## (001) Ba₃TaAs₃O surface in Pnma, orthorhombic, outermost layer Ba₃As, subsurface 2 As, from the bulk band edges
HSE06 results
IP: 3.52 eV

## (112̄) CaCrF₅ surface in C2/c, monoclinic, outermost layer F, subsurface F, F and Ca₂Cr₂F₄, from the bulk band edges
HSE06 results
IP: 8.56 eV

## SrV(AsO4)2 in C2/m, (11-1) surface, ending in O over Sr, from the bulk band edges
HSE06 results
IP: 7.08 eV

## (201̄) Sb₂AsS₂ surface in C2/m, monoclinic, outermost layer Sb, subsurface SbAsS, from the bulk band edges
r²SCAN+rVV10 results
IP: 4.38 eV

## ZnC4N2S4O8F12 in P21/c, (001) surface, ending in F (out of NOF) over F, CF, NO (out of NOF), S, OF, S, O, C, O, ZnF4, O, C, O, S, OF, S and NOF, from the bulk band edges
r²SCAN+rVV10 results
IP: 8.15 eV

## (213̄0) 2H-copper aluminum dioxide surface, outermost layer CuO₂, subsurface 2 Al, from the bulk band edges
HSE06 results
IP: 5.44 eV

## SrAg2SiSe4 in I222, (010) surface, ending in 2 Se over SrAg2Si, from the bulk band edges
HSE06 results
IP: 4.92 eV

## (112) Zr₃GeO₈ surface in I4̄2m, tetragonal, outermost layer O, subsurface O and 2 O, from the bulk band edges
r²SCAN results
IP: 7.45 eV

## orthorhombic-I ZrO2 in Pbca, (011) surface, ending in Zr over 2 O, from the bulk band edges
r²SCAN results
IP: 6.53 eV

## kononovite (NaMg(SO₄)F), (110)-oriented surface, outermost layer O, subsurface NaSO, from the bulk band edges
HSE06 results
IP: 9.36 eV

## Ba4InIrO8 in Cmmm, (010) surface, ending in O over Ba2O, from the bulk band edges
HSE06 results
IP: 3.49 eV

## Cd8Te7Se in F-43m, (110) surface, ending in Cd4Te4 over Cd4Te3Se, from the bulk band edges
HSE06 results
IP: 5.79 eV

## (122) C₆H₄CuN₅ surface in P1̄, triclinic, outermost layer CuN, subsurface N, from the bulk band edges
HSE06 results
IP: 5.43 eV

## (201̄) Fe₂InO₄ surface in P2/c, monoclinic, outermost layer O, subsurface Fe, O, O, In, O, Fe and O, from the bulk band edges
HSE06 results
IP: 4.67 eV

## (101̄) Sr₂NdSbO₆ surface in P2₁/c, monoclinic, outermost layer O, subsurface O and O, from the bulk band edges
r²SCAN results
remark: 4f levels left out
IP: 5.90 eV

## AgSiF5 in C2/c, (110) surface, ending in F over Ag, from the bulk band edges
HSE06 results
IP: 8.55 eV

## (100) Rb₂NaMoF₆ surface in Fm3̄m, cubic, outermost layer a half layer of Rb, subsurface F, from the bulk band edges
r²SCAN+U results
IP: 4.14 eV

## (100) CaY₂S₄ surface in Pnma, orthorhombic, outermost layer a half layer of S, subsurface a half layer of S, Y, Ca, Y, S, S, S, S, Y, Ca, Y and 2 S, from the bulk band edges
r²SCAN results
IP: 6.44 eV

## (101̄) Ca₂LuRuO₆ surface in P2₁/c, monoclinic, outermost layer O, subsurface O, O and Ca, from the bulk band edges
r²SCAN results
IP: 5.35 eV

## K2S2O8 in P-1, (010) surface, ending in O over K, from the bulk band edges
HSE06 results
IP: 8.33 eV

## LiNbWO6 in P-421m, (100) surface, ending in 3 O over LiNbW, from the bulk band edges
r²SCAN results
IP: 7.72 eV

## (001) Bi₃SbSe₃ surface in P2₁/m, monoclinic, outermost layer BiSe₂, subsurface 2 Bi, from the bulk band edges
r²SCAN+rVV10 results
IP: 5.08 eV

## Ca3Fe4V6O24 in P-1, (001) surface, ending in FeO2 over V, from the bulk band edges
r²SCAN+U results
IP: 7.62 eV

## Sr2Cu3O5 in Immm, (001) surface, ending in SrO over CuO, from the bulk band edges
r²SCAN results
IP: 2.77 eV